DFT results

Ba2GaTaO6 (Cmcm)
functional: r²SCAN
formation energy per atom: -3.00 eV/atom